PET-OMat-S (machine-learned potential) gives ordered Ga0.5Al0.5As0.5Sb0.5 (R3m, rhombohedral) (+2% uniaxial strain along [0001]) an E_strained − E_unstrained of 3.317 meV atom⁻¹ and a stress along the uniaxial loading direction (positive for tension) of 1.955 GPa.
PET-OMAD-S (machine-learned potential) gives ordered Hf0.25Ti0.75O2 (P2, monoclinic) (+0.75% biaxial strain in the (001) plane) an E_strained − E_unstrained of 1.233 meV atom⁻¹ and a ⟨σ_∥⟩ (tension positive) of 2.455 GPa.
PBEsol gives MgS (P63mc, hexagonal) (-3% biaxial strain in the (0001) plane) an E_strained − E_unstrained of 13.16 meV atom⁻¹ and a ⟨σ_∥⟩ (tension positive) of -3.177 GPa.
SevenNet-l3i5 (machine-learned potential) predicts that BiAg2PO6 (R3, rhombohedral) (-1.2% uniaxial strain along [0001]) has an E_strained − E_unstrained of 0.279 meV atom⁻¹ and a stress along the uniaxial loading direction (positive for tension) of -0.541 GPa.
PBE predicts that TiSiO4 (P-6m2, hexagonal) (+3% uniaxial strain along [1-100]) has an E_strained − E_unstrained of 4.468 meV atom⁻¹ and a stress along the uniaxial loading direction (positive for tension) of 2.349 GPa.
PBEsol gives TiNbRu4IrAl3 (Amm2) (-1.5% biaxial strain in the (100) plane) an E_strained − E_unstrained of 8.195 meV atom⁻¹ and a ⟨σ_∥⟩ (tension positive) of -5.890 GPa.
GFN1-xTB (tight binding) predicts that ordered Si0.375Ge0.625 (Cm, monoclinic) (+1.5% biaxial strain in the (001) plane, other dimensions held) has an E_strained − E_unstrained of 5.416 meV atom⁻¹ and a ⟨σ_∥⟩ (tension positive) of 2.377 GPa.
non-SCC DFTB (tight binding) gives SiO2 (P6222) (-2.4% biaxial strain in the (0001) plane) an E_strained − E_unstrained of 6.435 meV atom⁻¹ and a ⟨σ_∥⟩ (tension positive) of -3.285 GPa.
PET-OMat-S (machine-learned potential) predicts that ordered Cd0.5Hg0.5S0.5Se0.5 (Pmm2, orthorhombic) (+3.6% biaxial strain in the (001) plane, other dimensions held) has an E_strained − E_unstrained of 20.58 meV atom⁻¹ and a ⟨σ_∥⟩ (tension positive) of 2.978 GPa.
GFN1-xTB (tight binding) gives Al5P2As3 (R3m) (-1% biaxial strain in the (0001) plane) an E_strained − E_unstrained of 1.978 meV atom⁻¹ and a ⟨σ_∥⟩ (tension positive) of -1.498 GPa.
PBE+D3 predicts that epsilon-Bi2O3 (+1% biaxial strain in the (100) plane) has an E_strained − E_unstrained of 0.930 meV atom⁻¹ and a ⟨σ_∥⟩ (tension positive) of 0.761 GPa.
PBE gives a 2D form of Bi2Te2S (+2% biaxial strain in its plane) an E_strained − E_unstrained of 5.527 meV atom⁻¹ and a mean normal membrane stress (tension positive) of 1.499 N/m.
PBE gives HgCuSBr (Pmma, orthorhombic) (+2% biaxial strain in the (100) plane) an E_strained − E_unstrained of 2.334 meV atom⁻¹ and a ⟨σ_∥⟩ (tension positive) of 0.773 GPa.
MACE-MPA-0 (machine-learned potential) predicts that Al4GaIn2P7 (Imm2, orthorhombic) (+1% biaxial strain in the (001) plane) has an E_strained − E_unstrained of 1.550 meV atom⁻¹ and a ⟨σ_∥⟩ (tension positive) of 1.101 GPa.
SevenNet-l3i5 (machine-learned potential) predicts that NiAs-type CrTe (P63/mmc, hexagonal) (-2.4% biaxial strain in the (11-20) plane) has an E_strained − E_unstrained of 5.727 meV atom⁻¹ and a ⟨σ_∥⟩ (tension positive) of -1.655 GPa.
optB88-vdW predicts that 2H-WSe2 (P63/mmc, hexagonal) (+3.6% biaxial strain in the (0001) plane, other dimensions held) has an E_strained − E_unstrained of 35.29 meV atom⁻¹ and a ⟨σ_∥⟩ (tension positive) of 6.864 GPa.